| Formula | Space group | Theory | Remark | Energy of mixing ΔE_mix (reference states: NbCr2 and NbMo2, both in space group Fd-3m) [meV atom⁻¹] |
|---|---|---|---|---|
| Nb2Cr3Mo | R-3m | rSCAN | doubtful: it includes the strain energy of another functional's geometry | 26.58 |